First-principles data

Formula, Space group, Method, N(E) within ~0.4 eV of EF [states/eV per atom]
ZrMo3Se3Te5, Pm, r²SCAN+rVV10, 0.426
cubic ordered Nb3Al0.5Ga0.5, Pm-3, DFT-PBEsol, 1.242